PdAu4In (space group C2/m), neutral Au vacancy (next to 7 Au, 3 In and 2 Pd), 36-atom cell by GGA-PBEsol -> density of states within about 0.4 eV of the Fermi level 0.324 states/eV per atom
Al2Sn4O11 (space group P-1, No. 2) by r2SCAN+D3(BJ) -> density 5.565 g/cm³, mean distance to the nearest neighbour 1.929 Å, lattice constant a 5.259 Å, lattice constant b 5.261 Å, lattice constant c 7.988 Å, mean distance from Sn to its 4 nearest neighbours 2.034 Å
TaGaOCl4 (space group C2), sheet, 1 layer by rVV10 -> ionization energy 7.32 eV
Sr2Bi2NiTe2O12 (space group R-3, No. 148) by r²SCAN -> volume 12.8 Å³/atom
BaAgZn2Pb (space group Imm2, No. 44) by GGA-PBEsol -> density of states within about 0.4 eV of the Fermi level 0.484 states/eV per atom
Mg2MnSe3(100) surface (space group Imm2, No. 44), 6.3 Å thick by HSE12 (remark: not the ground state) -> net magnetic moment 0.83 μB/atom
Gd2Au2Sn(100) surface (space group P4/mbm, No. 127), 3.9 Å thick by HSE06 -> net magnetic moment 3.02 μB/atom
PdAuIn2(10-10) surface (space group P-3m1, No. 164), 14.5 Å thick by BLYP -> work function 3.46 eV
ScZrTe (space group P4/nmm) by PET-OMat-S (machine-learned potential) -> elastic constant C11 90.17 GPa, elastic constant C12 97.77 GPa, elastic constant C13 57.19 GPa, elastic constant C33 141.6 GPa, elastic constant C44 33.86 GPa
Ag3Te2 (space group P-42_1m, No. 113) by PET-OMAD-S (machine-learned potential) -> formation energy 0.01 eV/atom
MgCdTe2 (space group P4/mmm, No. 123) by GGA-PBEsol (remark: doubtful) -> refractive index at 193 nm 1.214
SrCa7N4H4 (space group R3m) by HSE06 -> volume 16.4 Å³/atom